Simulation summary

With r2SCAN, we obtain for the 151Eu Mössbauer effect in Eu2Re6S11 [R-3c, no. 167] a Eu isomer shift relative to EuF3 of -13.5 mm/s, an electric quadrupole interaction parameter eQV_zz for europium of -11.47 mm/s, an EFG tensor eigenvalue V_zz for Eu of -9.12 ×10²¹ V/m² and a quadrupole asymmetry parameter for europium of 0.00.
With r2SCAN, we obtain for the 151Eu Mössbauer spectrum of EuPd2Sb2 [P4/nmm] a Eu isomer shift relative to EuF3 of -11.5 mm/s, an electric quadrupole interaction parameter eQV_zz for europium of 3.12 mm/s, an EFG tensor eigenvalue V_zz for Eu of 2.48 ×10²¹ V/m² and a quadrupole asymmetry parameter for europium of 0.09.
Calculations on the 151Eu Mössbauer spectrum of EuSbBS4 [Pnma] with r2SCAN yield a Eu isomer shift relative to EuF3 of -13.6 mm/s, an electric quadrupole interaction parameter eQV_zz for europium of -5.13 mm/s, an EFG tensor eigenvalue V_zz for Eu of -4.08 ×10²¹ V/m² and a quadrupole asymmetry parameter for europium of 0.69.
With r2SCAN, we obtain for the 151Eu Mössbauer effect in NaEuCr2O8 [I-4m2, no. 119] a Eu isomer shift relative to EuF3 of 0.8 mm/s.